Simulation summary

clean Ru(0001) surface, surface Ru atom (bonded to 9 Ru, and to In of the adsorbate; level with the adsorbate-free surface's top heavy atom; one of 3 alike) beside reacted InCl3 (split into ClIn (on Ru) and 2 × Cl (on Ru)), coverage 0.99 × 10¹⁴ cm⁻² by PBEsol ΔSCF on r2SCAN+rVV10 geometries (remark: its lab check passed, but had no case like this; other products may be lower) → binding energy of the Ru 3d5/2 photoemission line (zero at the Fermi level, calibrated using one measured line) 279.63 eV, Ru 3d5/2 relative binding energy (substrate line set to zero) -0.36 eV
c-indium(III) oxide, substitutional iron impurity at the indium site (FeIn), charge +2, spin 3/2, on the In site with 6 O at a mean 2.18 Å, about S6 symmetry, nucleus: In with 6 O at 2.11 to 2.25 Å, 3.84 Å from the atom with the most spin, mean of 6 alike by HSE06 → quadrupolar coupling constant CQ of ¹¹⁵In -153 MHz, EFG asymmetry parameter η 0.28, spin-up minus spin-down electron count in the atom's Voronoi cell 0.002 electrons, s contribution to the site's PAW-sphere spin magnetisation 0.002 electrons, site-projected net spin of p character (PAW sphere) 0.002 electrons, d contribution to the site's PAW-sphere spin magnetisation -0.001 electrons
the reaction NH3* → NH2* + H* on Mo(110) precovered with 1.7 (CH3)3CN per nm², 1.75 nm² cell by optB88-vdW//rev-vdW-DF2 (remark: the same calculation in rev-vdW-DF2 missed its lab check on clean surfaces' barriers) → activation energy from the adsorbed reactant 0.73 eV, reverse Ea relative to isolated adsorbed products 1.71 eV
a-SiO2 (4.1 OH/nm²), reaction OH* + triazole → C2H2N3* + H2O (triazole = 1,2,4-triazole), in-plane cell area 1.45 nm², pressure of the gas 10 Pa by transition-state theory on ωB97M-V//r2SCAN+rVV10 (remark: not checked against measurements; one patch of a glass that a learned potential made; the slab has a lower form) → Ea,des of the gaseous product at 250 °C (Arrhenius) 0.57 eV, common logarithm of k_des in s⁻¹ for the volatile product at 250 °C 9.8
amorphous oxide of In and Ga in the atomic ratio 1:1, In atom (bonded to 7 O; to 6 O without the defect; 3.91 Å from the defect) at an O vacancy (charge +2; the missing O was bonded to 3 In and 1 Ga; nearest metals Ga at 2.0 Å, In at 2.3 Å, In at 2.5 Å, In at 2.7 Å and In at 3.3 Å) by r²SCAN (remark: such values missed their lab check, which had only other elements; a learned potential made the glass) → C_Q (e²qQ/h) of ¹¹⁵In -187 MHz, EFG asymmetry parameter η 0.13
amorphous oxide of In and Zn in the atomic ratio 1:2, O atom (bonded to 2 In and 2 Zn; to 1 In and 3 Zn without the defect; 2.27 Å from the defect) at an O vacancy (charge +2; the missing O was bonded to 4 In; nearest metals In at 2.1 Å, In at 2.2 Å, In at 2.4 Å, In at 2.8 Å and Zn at 3.0 Å) by r²SCAN (remark: not checked against measurements; a learned potential made the glass; includes a lasting rearrangement of the glass; without the cell's charged background, about 0.2 eV higher per unit of positive charge; with the core hole its sign may differ) → O 1s XPS binding energy shift (initial-state approximation) referenced to the mean of all O sites in the defect-free film -0.18 eV, initial-state chemical shift of the O 1s XPS binding energy from the same atom's defect-free value -0.04 eV
otherwise H-passivated Si(110) surface, reaction C2H2(g) → C2H2* (addition to dangling bonds; one C atom bonds to each site) at two top atoms that surface each other across a trough (bare Ge and bare Ge), 1.25 nm² simulation cell by rev-vdW-DF2//r2SCAN+rVV10 (remark: not checked against measurements) → adsorption energy before reaction, E(adsorbed) − E(separated) -0.15 eV, energy change on going from the separated reactants to the product -2.13 eV
Os lattice-matched in-plane to an Nb(110) substrate, film thickness of 3 monolayers by r2SCAN+rVV10 → surface work function 5.05 eV, nearest-neighbor distance from the first layer to substrate Nb 2.68 angstrom, average Bader charge of the first-layer atoms -0.51 e, absolute Hirshfeld spin moment per atom of the top layer 0.47 μB, d-band center (εd) of the topmost layer relative to EF -1.51 eV
MoOCl4 + H2O2 → MoO(OOH)Cl3 + HCl (gas-phase protonolysis) by PBE0-D3(BJ)//ωB97X-D3(BJ) (remark: the same calculation in ωB97M-V missed its lab check on activation energies) → H(TS) − H(separated reactants) at 298 K on the singlet (S = 0) surface 17.7 kJ/mol
otherwise H-passivated Ge(110) surface, reaction PH2C(CH3)3(g) → PHC(CH3)3* + H* (dissociative adsorption) at two bonded surface atoms (bare Ge and bare Ge), 1.36 nm² simulation cell by transition-state theory on rev-vdW-DF2//r2SCAN+rVV10 (remark: r2SCAN+rVV10 missed its lab check on barriers) → log10 of the rate constant in s⁻¹ from the adsorbed state at 300 °C 4.8, log10 of the rate constant in s⁻¹ from the adsorbed state at 400 °C 6.0, log10 of the rate constant in s⁻¹ from the adsorbed state at 500 °C 6.9
the reaction AlH2(Cp)* → AlH(Cp)* + H* on Al/Co-terminated CoAl(110) by harmonic transition-state theory on r2SCAN+rVV10//rev-vdW-DF2 (remark: the same calculation in rev-vdW-DF2 missed its lab check on barriers; the slab's lower magnetic state isn't used) → log10(kf/s⁻¹) at 200 °C 12.8, log10(kf/s⁻¹) at 300 °C 12.9, log10(kf/s⁻¹) at 400 °C 12.9, log₁₀(k_−1/s⁻¹), reverse step, per site with θ = 1 for each reacting adsorbate, T = 300 °C 11.8, log10 γ at 300 °C, γ = reaction probability per gas-surface collision 0.0
cubic In2O3 (Ia-3) doped with 1.9×10²¹ cm⁻³ Sn (6.25% of the In sites), periodic supercell, dopant charge state q = 0, site next to 6 O, undoped r2SCAN cell parameters, site point group -3, SOC not included by r²SCAN (remark: not checked against measurements; another form is close in energy, and other methods may prefer it) → Fermi energy measured from the bottom of the conduction band for rigid filling of the undoped host bands with as many electrons 1.691 eV, DOS at the Fermi level in the rigid-band approximation (undoped host, same electron density) 2.4e+21 per eV per cm³